| Formula | Space group | Functional | Result |
|---|---|---|---|
| CrInS3 | P21/m | r2SCAN+rVV10 | centroid of the occupied S 3p PDOS (E_VBM = 0) -2.77 eV |
| InLiRb2Br6 | Fm-3m | r2SCAN+rVV10 | centroid of the occupied Br 4p PDOS (E_VBM = 0) -1.34 eV |
| K2LiLuSb2 | Ibam | r2SCAN+rVV10 | centroid of the occupied Sb 5s PDOS (E_VBM = 0) -8.22 eV; number of 5p electrons per antimony atom in filled states 4.4; centroid of the occupied Sb 5p PDOS (E_VBM = 0) -1.27 eV |
| BiAcLiH | P3m1 | r²SCAN | centroid of the occupied Bi 6p PDOS (E_VBM = 0) -1.17 eV; number of 1s electrons per hydrogen atom in filled states 1.2; centroid of the occupied H 1s PDOS (E_VBM = 0) -3.19 eV |
| PdGeS3 | Cmc21 | r2SCAN+rVV10 | centroid of the occupied S 3p PDOS (E_VBM = 0) -3.67 eV |
| ZrSc3Tl3Te8 | R-3m | r2SCAN+rVV10 | centroid of the occupied Zr 4d PDOS (E_VBM = 0) -3.16 eV; number of 5s electrons per tellurium atom in filled states 1.7; centroid of the occupied Te 5s PDOS (E_VBM = 0) -11.40 eV; number of 5p electrons per tellurium atom in filled states 4.6; centroid of the occupied Te 5p PDOS (E_VBM = 0) -2.90 eV |
| In2Sr2BaAs4 | C2/m | r2SCAN+rVV10 | centroid of the occupied As 4s PDOS (E_VBM = 0) -10.42 eV; number of 4p electrons per arsenic atom in filled states 4.3; centroid of the occupied As 4p PDOS (E_VBM = 0) -2.37 eV |
| Rb3NpSe4 | P2/c | r2SCAN+rVV10 | centroid of the occupied Se 4p PDOS (E_VBM = 0) -1.29 eV |
| Np2CrNa3S6 | C2/m | r²SCAN | centroid of the occupied S 3p PDOS (E_VBM = 0) -3.41 eV |
| Tl2MgMnCl6 | P21/c | r2SCAN+U+rVV10 | centroid of the occupied Cl 3p PDOS (E_VBM = 0) -1.97 eV |
| InCe2Rb3Se6 | C2/m | r2SCAN+rVV10 | centroid of the occupied In 5s PDOS (E_VBM = 0) -6.37 eV; number of 5p electrons per indium atom in filled states 1.5; number of 4p electrons per selenium atom in filled states 4.8; centroid of the occupied Se 4p PDOS (E_VBM = 0) -2.66 eV |
| NpPt3Cs2S6 | Fmmm | r2SCAN+rVV10 | centroid of the occupied Np 5f PDOS (E_VBM = 0) -0.61 eV; number of 3p electrons per sulfur atom in filled states 4.6; centroid of the occupied S 3p PDOS (E_VBM = 0) -2.90 eV |
| PbCa3Br6Cl2 | C2/m | r2SCAN+rVV10 | centroid of the occupied Cl 3p PDOS (E_VBM = 0) -2.24 eV |
| HgCeCsTe3 | Cmcm | r2SCAN+rVV10 | centroid of the occupied Hg 5d PDOS (E_VBM = 0) -7.44 eV; number of 5s electrons per tellurium atom in filled states 1.8; centroid of the occupied Te 5s PDOS (E_VBM = 0) -10.97 eV; number of 5p electrons per tellurium atom in filled states 4.7; centroid of the occupied Te 5p PDOS (E_VBM = 0) -2.15 eV |
| ZnLa2RaS5 | I4/mcm | r2SCAN+rVV10 | centroid of the occupied S 3p PDOS (E_VBM = 0) -1.95 eV |
| SnAg2Se2S | Cmc21 | r2SCAN+rVV10 | centroid of the occupied Se 4p PDOS (E_VBM = 0) -2.77 eV; number of 3p electrons per sulfur atom in filled states 4.7; centroid of the occupied S 3p PDOS (E_VBM = 0) -3.87 eV |
| Co2TlRbBr8 | P-1 | r2SCAN+U+rVV10 | centroid of the occupied Co 3d PDOS (E_VBM = 0) -4.46 eV; number of 4p electrons per bromine atom in filled states 5.4; centroid of the occupied Br 4p PDOS (E_VBM = 0) -1.69 eV |
| ZnMgLa2Te5 | Cmc21 | r2SCAN+rVV10 | centroid of the occupied Te 5s PDOS (E_VBM = 0) -10.76 eV; number of 5p electrons per tellurium atom in filled states 4.8; centroid of the occupied Te 5p PDOS (E_VBM = 0) -2.26 eV |
| FeTlCl3 | C2/m | r2SCAN+U+rVV10 | centroid of the occupied Cl 3p PDOS (E_VBM = 0) -2.55 eV |
| Hg2AgBS4 | Pmn21 | r²SCAN | centroid of the occupied S 3p PDOS (E_VBM = 0) -3.06 eV |
| CrInZnSe4 | Imma | r²SCAN | centroid of the occupied Cr 3d PDOS (E_VBM = 0) -2.04 eV; number of 4p electrons per selenium atom in filled states 4.7; centroid of the occupied Se 4p PDOS (E_VBM = 0) -2.47 eV |
| Rb2TeBr2Cl4 | I4/m | r2SCAN+rVV10 | centroid of the occupied Br 4p PDOS (E_VBM = 0) -1.82 eV; number of 3p electrons per chlorine atom in filled states 5.5; centroid of the occupied Cl 3p PDOS (E_VBM = 0) -2.28 eV |
| Cm2PoS2 | P-3m1 | r2SCAN+rVV10 | centroid of the occupied S 3p PDOS (E_VBM = 0) -2.75 eV |
| InPoI | P21/c | r2SCAN+rVV10 | centroid of the occupied I 5p PDOS (E_VBM = 0) -1.63 eV |
| Cs3Ge2Br3Cl4 | Imm2 | r2SCAN+rVV10 | centroid of the occupied Br 4p PDOS (E_VBM = 0) -3.02 eV; number of 3p electrons per chlorine atom in filled states 5.6; centroid of the occupied Cl 3p PDOS (E_VBM = 0) -3.50 eV |
| K2CdHfTe4 | P2/m | r2SCAN+rVV10 | centroid of the occupied Te 5s PDOS (E_VBM = 0) -10.90 eV; number of 5p electrons per tellurium atom in filled states 4.9; centroid of the occupied Te 5p PDOS (E_VBM = 0) -2.34 eV |
| Co2BiRbCl8 | R-3 | r2SCAN+U+rVV10 | centroid of the occupied Co 3d PDOS (E_VBM = 0) -3.02 eV; number of 3p electrons per chlorine atom in filled states 5.6; centroid of the occupied Cl 3p PDOS (E_VBM = 0) -2.07 eV |
| Na3GaCr2Se6 | C2/m | r²SCAN | centroid of the occupied Se 4p PDOS (E_VBM = 0) -2.34 eV |
| NpSr2Rb3S6 | C2/m | r2SCAN+rVV10 | centroid of the occupied S 3p PDOS (E_VBM = 0) -1.56 eV |
| SnMn2Cl6 | P-31m | r2SCAN+U+rVV10 | centroid of the occupied Cl 3p PDOS (E_VBM = 0) -2.87 eV |
| CsSbS6 | P21/c | r2SCAN+rVV10 | centroid of the occupied S 3p PDOS (E_VBM = 0) -3.16 eV |
| KCs2BP2 | C2/m | r2SCAN+rVV10 | centroid of the occupied P 3p PDOS (E_VBM = 0) -1.45 eV |